At the HSE06 hybrid DFT level, an O vacancy near the SiO2/Si3N4 interface (2-coordinated site (all Si) in a-SiO2, 5.1 Å away from interface 1, EF at the top of the a-Si3N4 valence band, μ set by molecular O2) (remark: one site in one model; includes a wider rearrangement of the stack; not converged with the cell's size; not checked against measurements) shows a formation energy, charge state +2 of 3.46 eV.

According to HISS, the interstitial N2 molecule in Ga2O3 (amorphous) (void-adjacent site where it sits as molecular N2 in charge state 0, neither N bonded to a metal, EF at the CBM, relative to N2 gas) (remark: a learned potential made the glass; not checked against measurements; without dispersion; one site in one model) has a formation energy of the defect in the 0 charge state of 1.84 eV.

At the rev-vdW-DF2 level, single-atom P adsorbate on the Ir(111) facet (remark: this method missed its lab check) shows a formation energy referenced to gas-phase PH3 and H2 of -2.37 eV.

According to r2SCAN meta-GGA, interstitial O in amorphous In-Ga-Zn-O with an In:Ga:Zn atomic ratio of 1:3:2 (site that forms a peroxide in charge state 0, with one O bonded to Ga at 1.87 Å and Zn at 2.06 and 2.44 Å and the other to Zn at 1.94 and 1.99 Å, EF at the CBM, referenced to ½O2) (remark: a learned potential made the glass; not checked against measurements, and a related check on crystals missed; a single hole may be bound too weakly; one site in one model) has a formation energy of the defect in the -1 charge state of 0.25 eV.

According to RPBE//rev-vdW-DF2, SiHF2/CoSi(100) with mixed Co/Si termination (remark: the same calculation in rev-vdW-DF2 missed its lab check) has a formation energy (gas-phase references: HF, SiH4, H2) of -2.80 eV.

According to optB88-vdW//rev-vdW-DF2, the CHCHCHCCCHO adsorbate on Mo(110) (remark: the same calculation in rev-vdW-DF2 missed its lab check) has a formation energy (gas-phase references: CH4, H2O, H2) of 4.23 eV.

At the HSE06 hybrid DFT level, interstitial F in amorphous In2O3 (at a site where it rests at charge -1 as a fluoride ion, with F bonded to In at 2.15 Å, In at 2.17 Å, Fermi level at the conduction band minimum, against ½F2) (remark: a learned potential made the glass; not checked against measurements; one site in one model) shows a formation energy of the defect in the -1 charge state of -2.51 eV.

According to r2SCAN+rVV10//rev-vdW-DF2, CHCHCHC(CH)CHC adsorbed on the Rh(111) surface precovered with 4.0 × 10^14 CO/cm² (lateral cell area: 1.01 nm²) (remark: the same calculation in rev-vdW-DF2 missed its lab check on clean surfaces; the slab's lower magnetic state isn't used) has a formation energy referenced to gas-phase CH4 and H2 of 7.17 eV and an E_ads − E_ads(clean surface), positive if weaker of -0.07 eV.

At the HSE06 hybrid DFT level, a single N-for-O substitution in an amorphous oxide with cation composition In:Ga:Zn = 2:3:1 (mean over 3 sites with 1 In + 2 Ga + 1 Zn around the defect's anion, Fermi level at the conduction band minimum, against ½N2 and ½O2) (remark: a learned potential made the glass; not checked against measurements, and a related check on crystals missed) shows a formation energy of the defect in the -1 charge state of 3.59 eV.

According to r2SCAN meta-GGA, one added water molecule (whole or as two hydroxyls) in amorphous InGaZnO4 (at a site beside a void where it rests at charge 0 as two hydroxyls, with O bonded to Zn at 1.92 Å, In at 2.11 Å, Zn at 2.24 Å, and O bonded to Ga at 1.96 Å, Zn at 2.17 Å, Ga at 2.20 Å, Fermi level at the conduction band minimum, against water vapour) (remark: a learned potential made the glass; not checked against measurements, and a related check on crystals missed; without dispersion; one site in one model) has a formation energy of the defect in the 0 charge state of -1.18 eV.

According to optB88-vdW//rev-vdW-DF2, CH2CC adsorbed on the Ru(0001) surface precovered with 3.9 × 10^14 CN/cm² (lateral cell area: 1.02 nm²) (remark: the same calculation in rev-vdW-DF2 missed its lab check on clean surfaces; the layer rearranges into a higher form than its reference, and a lower one may exist) has a formation energy referenced to gas-phase CH4 and H2 of 3.46 eV and an E_ads − E_ads(clean surface), positive if weaker of 0.36 eV.

According to DD-PBE0, nitrogen incorporated in place of oxygen in an amorphous In-Ga-O network (In-to-Ga ratio of 3 to 1) (oxygen position formerly bound to four indium atoms at 2.15, 2.16, 2.17 and 2.21 Å, Fermi level at the bottom of the conduction band, relative to half a molecule each of N2 and O2) (remark: a learned potential made the glass; not checked against measurements, and a related check on crystals missed; a single hole may be bound too weakly; one site in one model) has a formation energy of the defect in the 0 charge state of 5.08 eV.

At the optB88-vdW//rev-vdW-DF2 level, CH3CH2CH2CH adsorbed on Al-terminated Al3Ti(110) (remark: the same calculation in rev-vdW-DF2 missed its lab check) shows a formation energy referenced to gas-phase CH4 and H2 of 2.59 eV.

At the optB88-vdW//rev-vdW-DF2 level, (CH3)3CN(ads) on Si-terminated WSi2(112), tetragonal phase (remark: the same calculation in rev-vdW-DF2 missed its lab check) shows a formation energy (gas-phase references: CH4, NH3, H2) of 1.64 eV.

At the optB88-vdW//rev-vdW-DF2 level, CH3CH(CH3)NH adsorbed on Si-terminated CoSi2(111) (remark: the same calculation in rev-vdW-DF2 missed its lab check) shows a formation energy (gas-phase references: CH4, NH3, H2) of 0.85 eV.

According to r2SCAN meta-GGA, neutral V(Mo) in MoP [P-6m2] (chemical-potential range limited by precipitation of the pure elements or by vacancies forming spontaneously, without other compounds as competing phases) (remark: not checked against measurements) has a formation energy under Mo-rich conditions of 2.31 eV and a formation energy under P-rich conditions of 0.90 eV.